Meep, on r2SCAN with the gap of HSE06 predicts that MgTiN₂ (R-3m) has an efficiency of a flat lens's zone at 633 nm of 77.9 %. Meep, on r2SCAN with the gap of HSE06 gives double perovskite barium indium tantalate an efficiency of a flat lens's zone at 633 nm of 28.2 %. Meep, on r2SCAN with the gap of HSE06 gives Ti(SeO₃)₂ (P2₁/c) an efficiency of a flat lens's zone at 633 nm of 30.4 %. Meep, on r2SCAN+rVV10 with the gap of HSE06 predicts that CuMg₂GaSe₄ (I-4) has an efficiency of a flat lens's zone at 633 nm of 60.5 %. Meep, on r2SCAN+rVV10 with the gap of HSE06 gives BaCdSe2 (Pnma) an efficiency of a flat lens's zone at 633 nm of 67 %. Meep, on r2SCAN with the gap of HSE06 gives YMoN₃ (Pna2₁) an efficiency of a flat lens's zone at 633 nm of 78.2 %.